First-principles data

tetragonal InZn2HfLi2 (space group I4/mmm, tetragonal) was studied in optB86b-vdW (remark: doubtful: it includes the strain energy of another functional's geometry), where its formation energy from the elements equals -0.18 eV/atom.
tetragonal Ga2AlPAs2 (space group I-4m2, tetragonal) was studied in DFT-PBEsol, where its maximum phonon frequency at Γ (simulation cell) equals 386.6 cm^-1.